We ran optB88-vdW//rev-vdW-DF2 on the reaction Al(CH3CH(CH2)CH3)(Cp)* → Al(CH3CH(CH2)CH3)* + (Cp)* on Al/Cu-terminated η2-CuAl(001) (axes b < c < a) (remark: the same calculation in rev-vdW-DF2 missed its lab check; the top lies below the separated reactants or products) and found that its intrinsic activation energy of the surface step, from the adsorbed reactant is -0.03 eV.
When CH3CH(CH3)OH(a) → CH3CH(CH2)OH(a) + H(a) on Ru(0001) precovered with 1.3 2,4-dimethylpentadienyl/nm² (1.59 nm² cell, dmpd: 2,4-dimethylpentadienyl) is calculated with rev-vdW-DF2 (remark: this method missed its lab check on clean surfaces' barriers), the intrinsic activation energy of the surface step, from the adsorbed reactant is 0.68 eV.
We ran optB88-vdW//rev-vdW-DF2 on breakdown of RhO(CH2CHCHCH2) already adsorbed on rhodium (100) into RhO* and CH2CHCHCH2* (remark: the same calculation in rev-vdW-DF2 missed its lab check) and found that its intrinsic activation energy of the surface step, from the adsorbed reactant is 0.42 eV.
We ran optB88-vdW//rev-vdW-DF2 on the reaction SiOC(CH3)(CHC(CH3)(O))* → acac* + Si* on Ir(100) (acac: acetylacetonate) (remark: the same calculation in rev-vdW-DF2 missed its lab check; the barrier may be too low, as DFT didn't follow the whole path) and found that its intrinsic activation energy of the surface step, from the adsorbed reactant is 0.46 eV.
We ran rev-vdW-DF2 on the reaction Zr(CH3NCH2)(N(CH3)2)* → Zr(N(CH3)2)* + CH3NCH2* on Al-terminated D023-ZrAl3(110) (remark: this method missed its lab check) and found that its intrinsic activation energy of the surface step, from the adsorbed reactant is 1.47 eV.
When the elementary step SiH3CH3* → SiH2CH3* + H* on the Si termination of CoSi2(111) at 5.4 nm⁻² Co precoverage (periodic surface cell of 1.12 square nanometres) is calculated with r2SCAN+rVV10//rev-vdW-DF2 (remark: the same calculation in rev-vdW-DF2 missed its lab check on clean surfaces' barriers; may include the slab's own magnetism; an adsorbed state may be short-lived; it may split as it lands; the saddle has no imaginary mode on a rigid slab; the top lies below the separated reactants or products), the intrinsic activation energy of the surface step, from the adsorbed reactant is -0.04 eV.
We ran RPBE//rev-vdW-DF2 on the decomposition SiHN(CH3)2* → N(CH3)2* + SiH* on MoSi2(110) (tetragonal, Mo/Si-terminated) and found that its intrinsic activation energy of the surface step, from the adsorbed reactant is 0.67 eV.
When the reaction Ni(CH2CHCH2)(Cp)* → Ni(CH2CHCH2)* + (Cp)* on Ni-terminated δ-Ni2Si(100) (axes b < a < c) precovered with 7.6 H per nm² (periodic surface cell of 1.05 square nanometres) is calculated with rev-vdW-DF2 (remark: this method missed its lab check on clean surfaces' barriers; the layer rearranges into a higher form than its reference, and a lower one may exist; an adsorbate's ring lies on the surface, and has nearly left its metal), the intrinsic activation energy of the surface step, from the adsorbed reactant is 0.09 eV.
When AlClI(ads) → AlI(ads) + Cl(ads) on Al-terminated NiAl(100) is calculated with optB88-vdW//rev-vdW-DF2 (remark: the same calculation in rev-vdW-DF2 missed its lab check), the intrinsic activation energy of the surface step, from the adsorbed reactant is 0.21 eV.
We ran r2SCAN+rVV10//rev-vdW-DF2 on HCOOH* → HCOO* + H* on Mo(110) precovered with 2.7 CH2CHCH2/nm² (periodic surface cell of 1.12 square nanometres) (remark: the same calculation in rev-vdW-DF2 missed its lab check on clean surfaces' barriers; further bonds break past the saddle) and found that its intrinsic activation energy of the surface step, from the adsorbed reactant is 0.41 eV, its reverse activation energy relative to the separately adsorbed products is 1.83 eV and its ΔETS relative to the clean surface (gas-phase reference for both) is -0.02 eV.
We ran optB88-vdW//rev-vdW-DF2 on the dissociation of adsorbed C2H6 to adsorbed C2H5 and H on Sc/Si-terminated ScSi(010) (unit cell with c < a < b) (remark: the same calculation in rev-vdW-DF2 missed its lab check) and found that its intrinsic activation energy of the surface step, from the adsorbed reactant is 1.15 eV and its apparent activation barrier, referenced to the gas-phase reactant is 0.74 eV.
We ran rev-vdW-DF2 on the surface reaction cyclo[CH(SiH)CHCHCHCH](ads) → Cp(ads) + SiH(ads) on Si-terminated HfSi(210) (b < c < a setting) (remark: this method missed its lab check) and found that its intrinsic activation energy of the surface step, from the adsorbed reactant is 0.55 eV.
We ran optB88-vdW//rev-vdW-DF2 on the reaction Ru(tmm)(CO)3* → Ru(CO)3* + tmm* on Al-terminated RuAl(100) precovered with 3.1 CH3CH(CH2)CH3 per nm² (1.61 nm² cell, tmm: trimethylenemethane) (remark: the same calculation in rev-vdW-DF2 missed its lab check on clean surfaces' barriers; only an estimate, as no saddle converged) and found that its intrinsic activation energy of the surface step, from the adsorbed reactant is 2.89 eV and its apparent activation barrier, referenced to the gas-phase reactant is 1.52 eV.
When the reaction Cu(Me-amd)* → Cu* + Me-amd* on Al-terminated θ-CuAl2(001) precovered with 6.2 C2H5 per nm² (1.46 nm² cell, Me-amd: N,N'-dimethylacetamidinate) is calculated with r2SCAN+rVV10//rev-vdW-DF2 (remark: the same calculation in rev-vdW-DF2 missed its lab check on clean surfaces' barriers; the surface itself rearranges; the layer rearranges into a higher form than its reference, and a lower one may exist; the layer has a lower arrangement that the search missed; the barrier may be far too high, as the path may not begin at the reactant's lowest pose; the saddle has no imaginary mode on a rigid slab), the intrinsic activation energy of the surface step, from the adsorbed reactant is 0.42 eV.
We ran rev-vdW-DF2 on the dissociation of adsorbed COH into adsorbed CO and H on the Hf/N-terminated HfN(100) surface (remark: this method missed its lab check) and found that its intrinsic activation energy of the surface step, from the adsorbed reactant is 0.82 eV.
We ran optB88-vdW//rev-vdW-DF2 on the reaction dmap* → CH3CHCH2N(CH3)CH3* + O* on Ni/Si-terminated NiSi(010) (axes b < a < c) (dmap: 1-dimethylamino-2-propoxide) (remark: the same calculation in rev-vdW-DF2 missed its lab check) and found that its intrinsic activation energy of the surface step, from the adsorbed reactant is 1.31 eV.